Calculated properties

formula, symmetry, case, theory, remark, result
monoclinic GeSiSn, "Cm, monoclinic", +0.8% biaxial strain in the (100) plane, GFN1-xTB (tight binding), -, strain energy 0.874 meV per atom; ⟨σ∥⟩ (tension positive) 0.708 GPa
rhombohedral ordered Ga0.5Al0.5P, "R3m, rhombohedral", "+3.6% biaxial strain in the (0001) plane, other dimensions held", PBE, -, strain energy 31.85 meV per atom; ⟨σ∥⟩ (tension positive) 6.171 GPa
Ba3Ti2SnO9, Cmmm, +1.2% uniaxial strain along [100], PBE, -, "strain energy 1.486 meV per atom; σ (uniaxial, tension positive) 2.928 GPa"
cubic C, "Fd-3m, cubic", -1% biaxial strain in the (111) plane, r2SCAN+D3(BJ), -, strain energy 5.114 meV per atom; ⟨σ∥⟩ (tension positive) -13.64 GPa
rhombohedral BiFeO3, "R3c, rhombohedral", "+3.6% biaxial strain in the (0001) plane, other dimensions held", PET-OMat-S (machine-learned potential), -, strain energy 29.98 meV per atom; ⟨σ∥⟩ (tension positive) 9.247 GPa
monoclinic ordered MgS0.25Se0.75, "Pm, monoclinic", -1.2% uniaxial strain along [001], PBEsol, -, "strain energy 0.493 meV per atom; σ (uniaxial, tension positive) -0.506 GPa"
MnFe2Co4Ni5, Pmm2, "+1.6% biaxial strain in the (001) plane, other dimensions held", PBE, doubtful, strain energy 6.891 meV per atom
CuPt-ordered Ga0.5Al0.5As, -, +2.4% uniaxial strain along [0001], PBE, -, "strain energy 4.921 meV per atom; σ (uniaxial, tension positive) 2.830 GPa"
orthorhombic intermetallic TiMo2, "Fmmm, orthorhombic", +1.5% biaxial strain in the (010) plane, MACE-MPA-0 (machine-learned potential), -, strain energy 6.680 meV per atom; ⟨σ∥⟩ (tension positive) 4.328 GPa
Ta2WC3, C2/m, -1.2% uniaxial strain along [010], PET-OMAD-S (machine-learned potential), -, "strain energy 1.621 meV per atom; σ (uniaxial, tension positive) -4.134 GPa"
tetragonal palladium nickel silicide (PdNi2Si3), "P4mm, tetragonal", +1% uniaxial strain along [100], MACE-MPA-0 (machine-learned potential), -, "strain energy 0.215 meV per atom; σ (uniaxial, tension positive) 0.550 GPa"
trigonal AsIn3P2, "P3m1, trigonal", "+1.5% biaxial strain in the (0001) plane, other dimensions held", GFN1-xTB (tight binding), -, strain energy 5.253 meV per atom; ⟨σ∥⟩ (tension positive) 2.003 GPa
Cd2Zn3Se4Te, Imm2, +1.5% biaxial strain in the (001) plane, Stillinger-Weber (force field), -, strain energy 3.363 meV per atom; ⟨σ∥⟩ (tension positive) 1.374 GPa
rhombohedral GeMgN2, "R3m, rhombohedral", +2% biaxial strain in the (0001) plane, LAK, -, strain energy 10.15 meV per atom; ⟨σ∥⟩ (tension positive) 6.476 GPa
orthorhombic intermetallic La2Ag3Pd3Al4, "Amm2, orthorhombic", -1.6% biaxial strain in the (100) plane, PET-MAD-S 1.6 (machine-learned potential), -, strain energy 4.999 meV per atom; ⟨σ∥⟩ (tension positive) -2.651 GPa
Ruddlesden–Popper Li2Nb2O7Sr, "I4/mmm, tetragonal", +1.5% biaxial strain in the (001) plane, MACE-MPA-0 (machine-learned potential), -, strain energy 4.738 meV per atom; ⟨σ∥⟩ (tension positive) 4.010 GPa
Si2N2O, Cmc21, +2% uniaxial strain along [001], PBEsol+D3, -, "strain energy 4.089 meV per atom; σ (uniaxial, tension positive) 5.901 GPa"
Ta3Nb2C5, R-3m, -1% uniaxial strain along [11-20], PET-OMat-S (machine-learned potential), -, "strain energy 1.315 meV per atom; σ (uniaxial, tension positive) -3.810 GPa"
orthorhombic ordered Sn0.5Ge0.5, "Pmma, orthorhombic", +2.25% shear strain between [100] and [010], PBE+D3, -, strain energy 0.964 meV per atom; tangential stress 0.450 GPa
rhombohedral ordered Cd0.5Mg0.5SnO3, "R3, rhombohedral", "+2.4% biaxial strain in the (11-20) plane, other dimensions held", MACE-MPA-0 (machine-learned potential), -, strain energy 12.39 meV per atom; ⟨σ∥⟩ (tension positive) 6.247 GPa
tetragonal potassium lanthanum tin oxide (KLaSn2O6), "P4/mmm, tetragonal", +1.6% biaxial strain in the (001) plane, r2SCAN, -, strain energy 6.407 meV per atom; ⟨σ∥⟩ (tension positive) 4.981 GPa
orthorhombic CoGeNiSi, "Pmm2, orthorhombic", "-3% biaxial strain in the (100) plane, other dimensions held", SevenNet-0 (machine-learned potential), -, strain energy 32.01 meV per atom; ⟨σ∥⟩ (tension positive) -14.78 GPa
rhombohedral indium gallium antimonide (In6GaSb7), "R3m, rhombohedral", -1.6% biaxial strain in the (0001) plane, PET-OMAD-S (machine-learned potential), -, strain energy 4.388 meV per atom; ⟨σ∥⟩ (tension positive) -1.334 GPa
WMoO6, P4/nmm, -0.5% biaxial strain in the (001) plane, PBE, -, strain energy 0.905 meV per atom; ⟨σ∥⟩ (tension positive) -1.842 GPa
Hf4Sn2SiGeO16, P-4m2, +0.8% uniaxial strain along [110], SevenNet-l3i5 (machine-learned potential), -, "strain energy 0.295 meV per atom; σ (uniaxial, tension positive) 0.959 GPa"
beta-Ge3N4, -, -1% biaxial strain in the (0001) plane, PET-OMAD-S (machine-learned potential), -, strain energy 3.125 meV per atom; ⟨σ∥⟩ (tension positive) -4.086 GPa
beta-NiZn, "Pm-3m, cubic", -2.4% uniaxial strain along [001], PBE, doubtful, "strain energy -0.153 meV per atom; σ (uniaxial, tension positive) 0.360 GPa"
tetragonal niobium zirconium oxide (NbZr3O8), "P-4m2, tetragonal", -2% biaxial strain in the (001) plane, PET-OMAD-S (machine-learned potential), -, strain energy 16.05 meV per atom; ⟨σ∥⟩ (tension positive) -11.83 GPa
orthorhombic tantalum oxide (Ta2O5), "Pmmn, orthorhombic", "+1.5% uniaxial strain along [001], other dimensions held", PBEsol, -, "strain energy 3.388 meV per atom; σ (uniaxial, tension positive) 5.373 GPa"
YScInN3, I4mm, +1% biaxial strain in the (100) plane, PET-OMAD-S (machine-learned potential), -, strain energy 2.605 meV per atom; ⟨σ∥⟩ (tension positive) 3.351 GPa
trigonal ordered Ge0.625Sn0.375, "P3m1, trigonal", -2% biaxial strain in the (11-20) plane, PET-OMat-S (machine-learned potential), -, strain energy 7.316 meV per atom; ⟨σ∥⟩ (tension positive) -2.107 GPa
GeSi3, C2, -3% biaxial strain in the (001) plane, GFN1-xTB (tight binding), -, strain energy 17.48 meV per atom; ⟨σ∥⟩ (tension positive) -3.974 GPa